DFT results

Ta2Nb2CN (P3m1), -2% biaxial strain in the (11-20) plane | AM05 | volume: 13 Å³ per atom
trigonal Mg2Cd4STe5 (P3m1, no. 156) | r²SCAN+D3(BJ)-ATM | volume: 32 Å³ per atom